Within PBEsol, Al₄ZnAg₂Pd (No. 38) (-1.6% biaxial strain in the (010) plane) (remark: doubtful) is found to have an energy relative to the unstrained structure of 1.456 meV atom⁻¹. Within PBE, AlGaN₂ (No. 156) (-1% biaxial strain in the (0001) plane) is found to have a volume of 11.0 A^3/atom. Cu₃Cd₃S₅Se (No. 8) was studied in PET-OMat-S (machine-learned potential), where its bulk modulus K equals 61 GPa. Within PBEsol, Ga₃AlMg₂O₈ (No. 166) is found to have a CBM effective mass of 0.30 m_0. Al₄NiPt₂Co (No. 107) (-1% biaxial strain in the (001) plane) was studied in PET-OMat-S (machine-learned potential), where its volume equals 13.4 A^3/atom. Within GFN1-xTB (tight binding), SiC (P63mc) (+1.6% biaxial strain in the (0001) plane) is found to have a m_h* (harmonic average over directions) of 0.765 m_0, an energy relative to the unstrained structure of 8.634 meV atom⁻¹ and a ⟨σ_∥⟩ (tension positive) of 7.453 GPa. Experiment gives unstrained SiC (phase not stated) a hole mass of 1 m_e (mean value). BaSbPO₂ (No. 123) was studied in PBEsol, where its ΔE_f equals -1.15 eV atom⁻¹. InBSb₂ (No. 160) was studied in PBEsol (remark: doubtful), where its Fermi-surface average of v_F equals 4.639 10⁵ m/s. Bi₂HfSrSb₄ (No. 123) (+1% biaxial strain in the (001) plane) was studied in PBEsol, where its a-axis length equals 5.228 angstrom, its c equals 7.982 angstrom, its mass density equals 8.913 g/cc, its mean distance to the closest neighbouring atom equals 3.224 angstrom, its shortest Sr–neighbor distance in the first coordination shell equals 3.433 angstrom and its first-shell Sr bond distance (max.) equals 3.991 angstrom. ZrHfN₂F₂ (No. 115) (+2% uniaxial strain along [110]) was studied in PBEsol (remark: without LO-TO splitting), where its highest optical phonon frequency at Γ equals 650 1/cm. Within HSE06, Ti₂SrBaO₆ (No. 8) (+1% biaxial strain in the (001) plane) is found to have a theoretical energy band gap of 3.61 eV. Measurements on Ba0.5Sr0.5TiO3 (alloy, Pm-3m) find an optical gap of 3.96 eV (film). Mg2HgPAs (P3m1) was studied in mBJ, where its CBM effective mass equals 0.24 m_0. GaCuS₂ (No. 156) was studied in PBE, where its D(E) averaged from about 0.2 eV below to about 0.2 eV above E_F equals 0.127 states/eV per atom. wurtzite-derived MgGeN₂ was studied in PBEsol, where its CBM effective mass equals 0.24 m_0. PdSi (No. 198) (on the lattice of CoSi) was studied in LAK, where its D(E) averaged from about 0.2 eV below to about 0.2 eV above E_F equals 0.276 states/eV per atom. Within PBE, tetragonal perovskite VPbO₃ (spins alternating (001) planes) is found to have a magnetic moment of 0.00 μ_B/atom. K3SbFe2O6 (C2/m) was studied in PBE+U, where its a-axis length equals 5.623 angstrom, its unit-cell parameter b equals 9.843 angstrom, its c equals 6.330 angstrom and its angle between the a and c axes of the conventional cell equals 106.8 degrees. Rb2IBr (P4/mmm) (on the lattice of Cs2IBr) was studied in PBE, where its mean distance to the closest neighbouring atom equals 3.901 angstrom and its mean distance d_avg of the 14 nearest atoms from the Rb site equals 4.187 angstrom. Within r2SCAN+D3(BJ), W₃TaS₇Te (No. 8) is found to have a ΔE_f of -0.92 eV atom⁻¹. Rh₃MoZr₂ (No. 166) (+3% biaxial strain in the (0001) plane) was studied in PBE, where its a-axis length equals 5.505 angstrom, its c equals 12.12 angstrom, its mass density equals 9.193 g/cc, its mean distance to the closest neighbouring atom equals 2.697 angstrom, its shortest Zr–neighbor distance in the first coordination shell equals 2.949 angstrom and its first-shell Zr bond distance (max.) equals 3.311 angstrom. CuAgO (No. 67) was studied in MACE-MPA-0 (machine-learned potential), where its volume equals 15.8 A^3/atom. SnO2 (P3221) was studied in HSEsol, where its theoretical energy band gap equals 3.30 eV. Experimentally, SnO2 (P42/mnm) has a band gap of 3.5 eV (approximate). Cd6ZnSTe6 (Cm) (+1% biaxial strain in the (100) plane) was studied in PBEsol, where its CBM effective mass equals 0.06 m_0. CsCl-type ZrCu (-3% biaxial strain in the (111) plane) was studied in PBEsol, where its volume equals 16.4 A^3/atom.